crystal & system & functional & remark & infrared intensity (per cell, field normal to the surface) [km/mol] \\
\hline
Si(100)-(2×1), with one H on each dimer atom & band of the bend of SiH bonded to three Si (2 modes per cell) at the reacting site after the step Si-H* + HfBr4 → Si-HfBr3* + HBr, 1.2 nm² cell & r2SCAN+rVV10 & not checked against measurements; this method's intensities are noisy on Si and Ge, and weak ones by twofold or more; the product may have lower forms & 0.3 \\
amorphous SiO2 with 4.1 OH per nm² & band of the antisymmetric C-H stretch of CH3 bonded to N (the lower in wavenumber of 2 such; 3 modes per cell) at the reacting site before the step O-H* + O-Hf(NEtMe)3* → (O)2Hf(NEtMe)2* + HNEtMe (earlier: Hf(NEtMe)4 binds at O-H and loses NEtMe as HNEtMe), 1.5 nm² cell & PBEsol & not checked against measurements; one small patch, and a learned potential made the glass & 10 \\